Computed values

compound  space group  case  method  result
Cd3SSeTe  P3m1  -1.5% biaxial strain in the (0001) plane  SCAN  V/N 28.8 A^3/atom
fluorite-type CoSi2  -  -  r2SCAN  near-Fermi-level density of states (DOS, window half-width ≈ 0.2 eV) 0.319 states/eV per atom; average band velocity magnitude at EF 7.970 10⁵ m/s